DFT results

| Compound | Symmetry | Case | Theory | Wavenumber of the lowest-lying optical phonon at the Brillouin zone centre (negative if imaginary) [cm^-1] |
|---|---|---|---|---|
| TiTaRuCo | Pmmm | - | PET-OMat-S (machine-learned potential) | 118.1 |
| Zr4Al2CN | P-3m1 | - | PET-OMat-S (machine-learned potential) | 66.13 |
| ordered Ta0.625Nb0.375C | R-3m | - | MACE-MPA-0 (machine-learned potential) | 61.34 |
| collapsed tetragonal CaFe2As2 | I4/mmm | -2.4% biaxial strain in the (110) plane | PBEsol | 159.2 |
| Pb2TiSnO6 | Fm-3m | - | MACE-MPA-0 (machine-learned potential) | -142.5 |
| scandium lutetium oxide (ScLuO3) | C2/m | - | MACE-MPA-0+D3(BJ) (machine-learned potential) | 93.02 |
| zirconium germanate (ZrGeO4) | P4/nbm | - | PBEsol | 140.9 |
| lead hafnium titanium sulfide (Pb3HfTi2S9) | Cmmm | - | SevenNet-l3i5 (machine-learned potential) | -107.0 |
| CsCl-type TiRu | - | -0.8% biaxial strain in the (001) plane | PET-OMAD-S (machine-learned potential) | 221.5 |
| ordered AlP0.5Sb0.5 | R3m | at 4 GPa | r²SCAN | 73.32 |
| cobalt nickel silicide (CoNiSi4) | P4/mmm | at 6 GPa | GFN1-xTB (tight binding) | 30.66 |
| scandium lutetium nitride (Sc3LuN) | Pm-3m | - | PET-OMat-S (machine-learned potential) | 138.8 |